With RPBE//rev-vdW-DF2, we obtain for splitting of CCHCHC(CC)CC* into co-products CCHCHCCC* and C2* on the (10-11) face of ruthenium (remark: not checked against measurements) a reaction energy with each species adsorbed separately of -0.38 eV.
Calculations on the reaction MoO2Cl2 → MoO2Cl* + Cl* at a full inhibitor layer of C6H6 (bound by C6H6 → C6H5* + ½ H2; 2.6 per nm²) on pristine Mo(110) (1.54 nm² cell) with rev-vdW-DF2//r2SCAN+rVV10 (remark: not checked against measurements; the inhibitors move aside, over an unknown barrier) yield a ΔEr for forming the adsorbed products from the non-interacting reactants of -2.61 eV.